Calculated properties

HSE gives Ni2Pt5Co2Pd [P2/m] (+2% uniaxial strain along [100]) a net magnetic moment of 0.93 μB per atom.
HSE predicts that TlMoOCl4 [C2] (+1% uniaxial strain along [001]) has a net magnetic moment of 0.14 μB per atom.